Formula; Space group; System; Theory; Remark; Result
pyridine adsorbed on bare tetragonal SrTiO3(001), SrO-ended; -; molecularly adsorbed at 0.83 per nm²; RPBE-D3//r2SCAN+rVV10; the real surface's reconstruction is left out; Ead (negative values indicate attraction to the surface) -0.66 eV
orthorhombic Hf₀.₅Zr₀.₅O₂ slab between the (111) surfaces of two TiN electrodes; -; "Ti atom (bonded to 3 N at 2.09 to 2.13 Å and 2 O at 2.11 to 2.27 Å; bonded to the added O; in the electrode's outer plane that the polarization points towards) at interstitial O (1.4 Å outside the electrode's outer plane that the polarization points towards) in a stack"; PBEsol ΔSCF on r2SCAN geometries; "atoms' shifts narrowly missed their lab check; one small model of the interface; the stack's own moments are left out"; "defect-induced shift in the Ti 2p binding energy of the same atom 0.22 eV; initial-state contribution to the Ti 2p core-level shift relative to the same atom without the defect 0.26 eV; Ti 2p chemical shift due to final-state effects, relative to the same atom in the defect-free system -0.04 eV"
amorphous In-Zn oxide (In:Zn = 1:5); -; "Zn atom (bonded to 4 O; 3.11 Å from the defect) at an O vacancy with one H 2.7 Å away (charge -1; as H on metal; the missing O was bonded to 4 Zn; the metals nearest to the vacant site are Zn at 1.6 Å, Zn at 1.7 Å, Zn at 1.7 Å, Zn at 2.8 Å and Zn at 3.1 Å)"; r2SCAN; "not checked against measurements; a learned potential made the glass; metals trap two of the electrons, and in HSE06 such forms are almost never as stable as charge +1; without the cell's charged background, about 0.2 eV higher per unit of positive charge; with the core hole its sign may differ"; "Zn 1s binding energy shift in the initial-state approximation, relative to the Zn mean in the pristine film -0.11 eV; ΔEB(Zn 1s, initial state) with respect to the same site in the defect-free cell 0.07 eV"
clean (111) surface of aluminum; -; "C atom (in C8H13Pt; bonded to 3 H and C) of the adsorbed product of the step Pt(MeCp)Me3 → Pt(MeCp)Me2* + Me*, surface coverage 0.91 nm⁻²"; r2SCAN on r2SCAN+rVV10 geometries; "the product may have lower forms; the hole is probably overscreened in this small cell; a charge-transfer final state, so the main line may lie higher"; "atoms-in-molecules (AIM) charge on C with the core vacancy present and its charge counted -1.12 e; Bader electron gain ΔN of the adsorbate in response to core ionization (overestimates the transferred charge) 0.46"
gas-phase dissociation ScEt3⁻ (rearranged) → ScEt2 + C2H5⁻; -; -; ωB97M-V//ωB97X-D3(BJ); not checked against measurements; reaction energy for dissociation at 0 K 3.43 eV
surface reaction CH₃CH₂I(ads) → C₂H₅(ads) + I(ads) on Cp-covered Rh(111) (1.9 Cp nm⁻²); -; supercell area of 1.57 nm²; RPBE//rev-vdW-DF2; -; reverse barrier referenced to the products adsorbed separately 1.81 eV
surface reaction CH₃OH_ads → CH₃_ads + OH_ads at the Co/Si-terminated (110) surface of CoSi₂; -; -; harmonic transition-state theory on RPBE//rev-vdW-DF2; -; "log10(k1/s⁻¹), forward step, T = 200 °C 2.7; log10(k1/s⁻¹), forward step, T = 300 °C 4.8; log10(k1/s⁻¹), forward step, T = 400 °C 6.2; log10 kb (s⁻¹ per site, unit coverages) at 300 °C -5.7; log10 of the reactive sticking probability at 300 °C -10.4"
dissociation of [Hg(C₃H₃O₄)(H₂O)₄]⁺ into [Hg(C₃H₃O₄)(OH)(H₂O)₂], H₂O and H⁺ in water; -; ligand, in any protonation state: malonate; ωB97M-V/SMD//B3LYP-D4 with no outer waters and a literature proton hydration energy; "this method missed its lab check; the method's mean absolute error on like measurements is 4.1 log units"; "dissociation constant (pKa, 25 °C) -2.0; ΔrG⦵(25 °C) -11.3 kJ/mol"
O vacancy with added H and F near the interface of nitrided SiO2 on the polar faces of 4H-SiC; -; nitrided a-SiO₂ on 4H-SiC(0001), Si face, interface 1, 0.9 Å into the SiO₂; HISS; "one site in one model; shallow levels aren't counted"; "stable charge state at the VBM of 4H-SiC 2 e; stable charge q for a Fermi energy at the 4H-SiC conduction-band edge 0.00 e"
magnesium on the indium site near the interface of a-HfO₂ on a-In₃GaZn₂O₈; -; 1.1 Å into the amorphous In3GaZn2O8 from interface 2, at a site bonded to 6 O, Fermi level at the VBM of amorphous In3GaZn2O8, against hcp Mg and tetragonal In; HISS; "one site in one model; a hybrid's energy for a metal is a doubtful reference; not checked against measurements"; formation energy of the -1 charge state 0.98 eV
amorphous In-Ga-Zn oxide (In:Ga:Zn = 1:1:4); -; O atom (bonded to 1 In, 1 Ga and 2 Zn at 1.85 to 2.09 Å), defect-free, quenched sample 6; LAK on r2SCAN geometries; "such values missed their lab check; a learned potential made the glass"; ¹⁷O quadrupolar coupling constant C_Q 2.19 MHz
BN; F-43m; recoiling N atom, bonded to 4 B, 184-atom cell at 0 K, kicked along [0.17 -1 0.01], 48° from pointing at a bonded neighbour, on a line that passes 0.6 Å from the N atom 3.6 Å ahead; r2SCAN molecular dynamics; -; "largest single-atom E_kin excluding the struck atom, following a recoil of 11.9 eV 1.0 eV; largest single-atom E_kin excluding the struck atom, following a recoil of 17.2 eV 1.1 eV; largest single-atom E_kin excluding the struck atom, following a recoil of 20.6 eV 2.4 eV; largest single-atom E_kin excluding the struck atom, following a recoil of 24.8 eV 2.0 eV; largest single-atom E_kin excluding the struck atom, following a recoil of 27.1 eV 1.6 eV; largest single-atom E_kin excluding the struck atom, following a recoil of 29.7 eV 1.1 eV"
O-site vacancy in amorphous quaternary In–Ga–Mg–O, In:Ga:Mg = 1:1:1; -; site mean; HSE06 (relaxed in HSE06); "a learned potential made the glass; not checked against measurements; the RPA puts such levels lower in energy; at some sites another trap is over 1 eV lower"; "(0/2+) charge transition level below the CBM 0.37 eV; +2/0 defect level depth below the conduction band edge (positive = below EC), after any hop to a lower-energy site in each charge state 0.25 eV; EC − ε(+2/0), both charge states at one site 0.50 eV"
Ti substituting for Cu at the Σ5 (210)[001] symmetric tilt grain boundary in fcc Cu; -; one Ti atom per 0.14 nm² of boundary, pulled along its normal at 0 K with the lateral lattice held, 30-site bicrystal 3.6 Å across at its narrowest with boundaries 12 Å apart; RPBE; "not checked against measurements; a rearranged structure's, as its atoms slid first; usually a few % past an instability"; ideal tensile strength (maximum normal stress) 13.2 GPa
m-hafnia; -; S–vacancy defect pair (S_O–V_O), at O sites with 3 Hf neighbors (average 2.08 Å) and 3 Hf neighbors (average 2.08 Å), spin moment 0 μB in the +2 charge state and 1 μB in the +1 charge state, with the +1 charge state in a metastable structure; HSE06; "it has rearranged away from the named sites; such energies were too low in their lab check"; "vertical emission energy for radiative electron capture at charge state +2 0.40 eV; vertical photoionisation energy for electron release from charge state +1 2.55 eV"
a-In-Ga-O (cation ratio In:Ga = 3:1); -; "In atom (bonded to 6 O; 3.85 Å from the defect) at interstitial H (charge +1; as a hydroxyl; nearest metals In at 2.4 Å, In at 2.4 Å, In at 2.8 Å, In at 2.9 Å and In at 2.9 Å)"; r2SCAN; "not checked against measurements; a learned potential made the glass; without the cell's charged background, about 0.2 eV higher per unit of positive charge; with the core hole its sign may differ"; "In 1s binding energy shift in the initial-state approximation, relative to the In mean in the pristine film 0.05 eV; ΔEB(In 1s, initial state) with respect to the same site in the defect-free cell 0.11 eV"
amorphous Ga-Zn oxide (Ga:Zn = 1:5); -; "Zn atom (bonded to 4 O; to 5 O without the defect; 2.44 Å from the defect) at an O vacancy (charge +2; the missing O was bonded to 1 Ga and 3 Zn; nearest metals Zn at 2.0 Å, Zn at 2.4 Å, Zn at 2.6 Å, Ga at 2.6 Å and Zn at 3.0 Å)"; r2SCAN; "not checked against measurements; a learned potential made the glass; without the cell's charged background, about 0.2 eV higher per unit of positive charge; with the core hole its sign may differ"; "Zn 1s binding energy shift in the initial-state approximation, relative to the Zn mean in the pristine film 0.02 eV; ΔEB(Zn 1s, initial state) with respect to the same site in the defect-free cell 0.21 eV"
OH/H-terminated Si(100)-(2×1) (one of each per dimer, all OH on the same side of the dimer row); -; reaction O-H* + Ta(NMe2)5 → O-Ta(NMe2)4* + HNMe2 (first ligand exchange), cell area 1.18 nm²; r2SCAN+rVV10; -; "ΔZPE (adsorbed reactants → transition state) -0.04 eV; ZPE contribution to the barrier height measured from the separated reactants -0.04 eV; ΔZPE_ads (pre-reaction state) 0.01 eV; ZPE correction to the reaction energy from separated reactants to separated products 0.01 eV"
zircon-type hafnium silicate; -; vanadium dopant on a Hf site, chemical potentials referenced to the elemental phases; rev-vdW-DF2 with HSE06 band edges; not checked against measurements; "ΔHf (EF = E_VBM + Eg/2) 5.33 eV; most stable charge state with the Fermi level at midgap -1 e"
In-Ga-Zn oxide (amorphous, 3:2:1 metal atomic ratio); -; "O atom (bonded to 3 In and 1 Ga; 2.67 Å from the defect) at an O vacancy holding two H (charge 0; as two H on metals; the missing O was bonded to 2 In and 1 Ga; nearest metals Ga at 2.0 Å, In at 2.0 Å, In at 2.2 Å, Ga at 3.2 Å and Ga at 3.4 Å)"; r2SCAN; "not checked against measurements; a learned potential made the glass; with the core hole its sign may differ"; "O 1s binding energy shift in the initial-state approximation, relative to the O mean in the pristine film -0.10 eV; ΔEB(O 1s, initial state) with respect to the same site in the defect-free cell 0.14 eV"
rhombohedral LAO; R3̄c, no. 167; Cr dopant on an Al site (Cr_Al), total magnetic moment 2 μB for q = +1 and 3 μB for q = 0; HSE06 + one-dimensional multiphonon theory; "depends on where the coupling is taken; such values missed their lab check badly, and real capture can be far faster"; "σp(T = 300 K) for direct multiphonon capture of a hole at a defect of charge 0 2e-16 cm²; σp(T = 150 K) for direct multiphonon capture of a hole at a defect of charge 0 2.2e-16 cm²; σp(T = 450 K) for direct multiphonon capture of a hole at a defect of charge 0 2.1e-16 cm²; hole capture coefficient Cp at 300 K by direct multiphonon capture, initial charge state 0 1.4e-09 cm³/s; thermal activation energy of σp near 300 K, hole capture by the defect in charge state 0 0.00 eV"
hexagonal MoP (molybdenum phosphide); P6̄m2, no. 187; diffusion of interstitial O, at the energy maximum along the (001) in-plane migration path, 1 P and 2 Mo around O; r2SCAN; -; "O Bader charge -1.45 e; O Bader volume 8.6 Å^3"
Si–O bond cleavage in the low-k organosilicate cluster model Si(CH₃)₂(OH)–OSi(OH)₃ by HF with H₃PO₄ in aqueous solution; -; 3 additional explicit water molecules, 1 M preassociated etchant, associative pathway; ωB97M-V/C-PCM//B3LYP-D4; this method missed its lab check; "Gibbs free energy of association of the separated reactants into the reactant complex at 25 °C 21.2 kJ/mol; G_rel of the 1st TS (Si–F formation with 3-fold H transfer, 25 °C, separated reactants as reference) 92.9 kJ/mol; G_rel of the 1st intermediate (adduct, T = 25 °C, referenced to separated reactants) 63.6 kJ/mol; Gibbs free energy of the second intermediate (adduct) relative to the separated reactants at 25 °C 78.9 kJ/mol; ΔGPC relative to isolated reactants (T = 25 °C) 4.4 kJ/mol"
V_O + N near the interface of a-HfO₂ on a-Al₂O₃; -; d_int = 0.1 Å (in a-Al₂O₃, from interface #1); HSE06; "one site in one model; a metastable level; the defect moves or rebonds away from this site; includes a wider rearrangement of the stack; an unsure charge correction; its depth differs with its charge; this method missed its lab check"; +4/+3 CTL referenced to the VBM of amorphous HfO₂ 1.64 eV
reaction MoH2Cp2* → MoH2(Cp)* + (Cp)* on Mo(110) precovered with 11.4 NH per nm²; -; supercell area of 1.75 nm²; harmonic transition-state theory on RPBE//rev-vdW-DF2; may be too fast, as any rise to the separated fragments isn't counted; log10(sr) at 300 °C, with sr the reactive sticking coefficient without blocking by the layer -31.1
SiH₂I₂* → SiHI₂* + H* on the Si-terminated tetragonal WSi₂(112) surface with 6.4 CH/nm² preadsorbed; -; supercell area of 1.24 nm²; harmonic transition-state theory on optB88-vdW//rev-vdW-DF2; "the same calculation in rev-vdW-DF2 missed its lab check on clean surfaces' barriers; the surface itself rearranges; the layer rearranges into a higher form than its reference, and a lower one may exist; any barrier to entering the layer is left out; the saddle is mainly another motion than the bond's breaking"; log10(sr) at 300 °C, with sr the reactive sticking coefficient without blocking by the layer -4.0
a-In-Zn-O (cation ratio In:Zn = 1:3); -; "O atom (bonded to 2 In and 2 Zn; 2.93 Å from the defect) at an O vacancy holding two H (charge 0; as two H on metals; the missing O was bonded to 1 In and 3 Zn; nearest metals In at 2.0 Å, Zn at 2.1 Å, Zn at 2.1 Å, Zn at 2.3 Å and In at 3.3 Å)"; HSE06 on r2SCAN geometries; "such values missed their lab check; a learned potential made the glass"; ¹⁷O quadrupolar coupling constant C_Q -3.01 MHz
β-Si3N4(0001) with 6.0 NH2 and 6.0 NH per nm²; -; band of the antisymmetric Si-N stretch of NH2 bonded to two Si (one mode per cell) at the reacting site after the step N-H* + MoF6 → N-MoF5* + HF, 1.5 nm² cell; PBEsol; "other bonds also changed, which the equation doesn't show; the product may have lower forms"; average length of the stretching bonds 1.821 Å
heavily O-doped InN (P6₃mc) at a doping level of 8.9×10²⁰ cm⁻³ (2.78% of N replaced); -; neutral dopants on a regular lattice, r2SCAN cell of the dopant-free crystal, SOC off; r2SCAN; the same calculation in HSE06 missed its lab check; "absorption-edge upshift ΔE (undoped host + jellium, same electron concentration n) 1.728 eV; optical effective mass m*_opt of the dopant-free host with as many extra electrons and a uniform neutralizing background 0.427 m₀; Drude plasma frequency of the pristine host with the same electron concentration and a uniform compensating background 1.70 eV"
beta-Ga2O3; C2/m; P on O's site, on the O site with 3 Ga neighbours at a mean 1.91 Å, net spin 1 μB at charge +2 and 0 μB at charge +1, in a metastable form at charge +1; r2SCAN + one-dimensional multiphonon theory with HSE06 coupling; "one charge is never the lowest (negative U); other routes probably dominate; such values missed their lab check badly, and real capture can be far faster"; electron capture cross-section σn at 300 K via direct multiphonon emission, defect charge q = +2 before capture 1.3e-15 cm²
Ge–Si bond cleavage in Ge(SiH₃)₃-SiH₃ (SiGe cluster model) by OH⁻ and N(CH₃)₄⁺ in aqueous solution; -; 3 extra explicit H2O, [preassociated etchant] = 1 M, direct route, no adduct; LC-ωPBE-D3(BJ)/SMD//B3LYP-D4; "this method missed its lab check; in ωB97M-V/SMD it lies below a neighboring minimum, so is no barrier from that side"; ΔG‡ of the first step (concerted Ge–O formation and Ge–Si cleavage) measured from the separated reactants at 25 °C 123.7 kJ/mol
Al(dmap)Cl2 adsorbed on Al/Cu-terminated θ-CuAl2(101); -; dmap: 1-dimethylamino-2-propoxide; detailed balance with unit sticking on r2SCAN+rVV10//rev-vdW-DF2; the same calculation in rev-vdW-DF2 missed its lab check on binding energies; "log10 k_des (s⁻¹) at 200 °C -2.0; log10 k_des (s⁻¹) at 300 °C 1.4; log10 k_des (s⁻¹) at 400 °C 3.8"